Simulation summary

surface reaction CH3C(O)NCH2(ads) + O(ads) → CH3C(O)NCH(ads) + OH(ads) on Ru(0001); harmonic transition-state theory on r²SCAN+rVV10//rev-vdW-DF2 (remark: the same calculation in rev-vdW-DF2 missed its lab check on barriers); log10 of the forward rate constant in s⁻¹ (200 °C, per site at unit coverages) -3.4; log10 of the forward rate constant in s⁻¹ (300 °C, per site at unit coverages) -0.5; log10 of the forward rate constant in s⁻¹ (400 °C, per site at unit coverages) 1.6; log10 of the backward rate constant in s⁻¹ (300 °C, per site at unit coverages) 4.9
low-density a-InGaZnO4 model with ρ = 5.24 g·cm⁻³, Zn atom (neighbours O at 1.88, 2.02 and 2.22 Å; H at 1.60 Å; nearest metal Zn at 2.92 Å; 1.6 Å from the defect) at interstitial H (charge -1; as H on metal; nearest metals Zn at 1.6 Å, Zn at 2.6 Å, Ga at 2.7 Å, Zn at 3.1 Å and In at 3.1 Å); r²SCAN ΔSCF (remark: not checked against measurements; a learned potential made the glass; usually not the lowest form at this charge; without the cell's charged background, about 0.2 eV higher per unit of positive charge); core-level Zn 2p binding-energy shift (relative to its element's mean in the defect-free film) -0.34 eV
alpha-quartz SiO2 in P3221, C on O's site next to C on O's site, charge -1, C1 symmetry; RPBE at r²SCAN's lattice; bond length C-C (at the defect) 1.496 Å
bare amorphous HfO2, etch step SF4(g) → 2 F (each on 1 Hf) + SF2 (on 1 O) (SF4 breaking its S-F bond), 1.19 nm² cell; RPBE//r²SCAN+rVV10 (remark: not checked against measurements; one patch of a glass that a learned potential made); reaction energy (from the separated reactants to the product) -2.92 eV
one Pt atom filling a single Al vacancy 2.1 Å beneath the Al/Ni-terminated (110) facet of NiAl; rev-vdW-DF2 (remark: this method missed its lab check on pure metals); substitution energy (Pt taken from solid Pt, Al returned to solid Al) 0.77 eV; segregation energy (from the like site 4.2 Å deep, negative if this site is favored) 0.15 eV